crystal; space group; functional; net magnetization [μ_B/atom]
MnFe2PdNi12; R-3m; PBEsol; 1.00